[DFT (LDA)] α-CTa2 (P-3m1, #164), (0001) in-plane biaxial strain of +1.2%: lowest optical phonon at the zone centre (negative if imaginary) = 129.6 cm⁻¹
[DFT-PBEsol] wurtz-stannite CdLi2S4Sn, (001) in-plane biaxial strain of +2.4%: lowest optical phonon at the zone centre (negative if imaginary) = 42.52 cm⁻¹, mean electronic relative permittivity = 5.108, long-wavelength refractive index (mean over directions) = 2.260
[DFT-HSE06] MoSe2, two-dimensional crystal: theoretical band gap = 1.90 eV
[CHGNet 0.3.0 (machine-learned potential)] HfPt6Si6 (P6/mmm, #191), P = 10 GPa: volume = 14.9 Å³/atom
[PBEsol+D3(BJ)] HgZn3Se2Te2 (Pmm2): mean electron effective mass = 0.04 m_e
[DFT-PBEsol] HgIn (R-3m, #166), (0001) in-plane biaxial strain of -2.4%: density of states within about 0.2 eV of the Fermi level = 0.390 states/eV per atom, mean Fermi velocity = 13.17 10⁵ m/s, energy relative to the unstrained cell = 5.852 meV/atom, mean in-plane stress, positive in tension = -1.644 GPa
[PBE+D3(BJ)] Mo3S8W (Pmm2, #25) (remark: doubtful): mean electron effective mass = 0.70 m_e
[GFN1-xTB (tight binding)] GeSi11 (P3m1, #156): theoretical smallest direct gap = 1.139 eV